Calculated properties

When NaYAsBr (space group R3m) ((0001) biaxial strain, ε∥ = +2%, ε⊥ = 0) is calculated with hybrid DFT (HSE06), the computed smallest valence-to-conduction band gap at the same k-point is 3.061 eV. When CaC2-type SrC2 (+1.5% uniaxial strain parallel to [110]) is calculated with DFT (r2SCAN), the energy difference ΔE with respect to the unstrained lattice is 1.214 meV/atom and the uniaxial stress (+ tensile, − compressive) is 1.321 GPa.